formula  functional  remark  migration barrier of the pair of substitutional Zn and a vacancy on Ru sites (along [1-210]) [eV]  migration barrier of the pair of substitutional Zn and a vacancy on Ru sites (along [10-1-2]) [eV]
diffusion of Zn along the (10-11)[1-210] symmetric tilt GB in hcp Ru  GGA-PBEsol  the same calculation in r2SCAN missed its lab check  1.96  2.64